1. MgAl2SiN4 (space group Pmn21): r²SCAN density 3.21 g/cc, energy relative to competing phases 4 meV/atom, cohesive energy per atom 5.59 eV per atom
2. RbTaTeO6 (space group Imma, No. 74), (011) slab: r²SCAN (remark: may be polar) specific surface energy 1.5 J/m2